First-principles data

| formula | space group | system | functional | Poisson's ratio from the Hill-averaged bulk and shear moduli | longitudinal wave speed cL in a polycrystal [km/s] | transverse acoustic velocity vT in polycrystalline form [km/s] | θD from the mean sound velocity [K] |
|---|---|---|---|---|---|---|---|
| LaAuCu₄ | F4̄3m | - | DFT-HSE06 | 0.393 | 3.590 | 1.507 | 200.4 |
| Ti₆PtSn | Pm3̄ | - | DFT-PBEsol | 0.300 | 5.529 | 2.953 | 387.3 |
| zinc-blende SiGe | F-43m | at 4.5 GPa | DFT-PBEsol | 0.253 | 6.593 | 3.792 | 460.3 |
| Cd₆HfO₈ | Fm3̄m | - | MACE-MPA-0 (machine-learned potential) | 0.332 | 4.700 | 2.356 | 323.4 |